Simulation summary

monoclinic Cu2 Ge1 Mn1 S2 Te2 in C2 by SevenNet-l3i5 (machine-learned potential) => bulk modulus 64 GPa
rhombohedral Ca1 I3 In1 in R3m by HSE06 => bulk modulus 13 GPa
monoclinic Ga1 Ru4 Y4 in C2/m, constrained to the Y₄Co₄Ga lattice by PBEsol => bulk modulus 144 GPa
rhombohedral ordered CdAl₀.₅In₁.₅Se₄ in R-3m by PBEsol => bulk modulus 61 GPa
SrFe2O6 in P63/mcm, on the lattice of SrRu2O6 by PBEsol => bulk modulus 65 GPa
cubic Cu1 Nb4 Te8 in F-43m by PBEsol => bulk modulus 70 GPa
rhombohedral F6 In1 Tl1 in R-3 by HSE06 => bulk modulus 14 GPa
monoclinic Ca1 O8 P2 Ti1 in C2/m by MACE-MPA-0 (machine-learned potential) => bulk modulus 68 GPa
trigonal Al1 Ni4 Zn1 Zr2 in P-3m1 by PBEsol => bulk modulus 162 GPa
CoPtSi2 in Pmc21 by PBEsol => bulk modulus 207 GPa
orthorhombic Co5 Nb1 Pt1 Ti1 in Pmm2 by PET-OMat-S (machine-learned potential) => bulk modulus 192 GPa
monoclinic Se2 Te1 in C2 by rev-vdW-DF2 => bulk modulus 30 GPa
orthorhombic Nb2 O8 Ti1 W1 in Cmmm by r²SCAN => bulk modulus 260 GPa
monoclinic Ba1 Br2 O6 in C2/c by SevenNet-0 (machine-learned potential) (remark: doubtful: it relaxed to a cell whose proportions differ from the given one's by over 8%) => bulk modulus 25 GPa
tetragonal Al1 Cu1 Ru2 in P4/mmm by optPBE-vdW => bulk modulus 203 GPa
MoCoGaC in P63mc by PET-OMat-S (machine-learned potential) => bulk modulus 181 GPa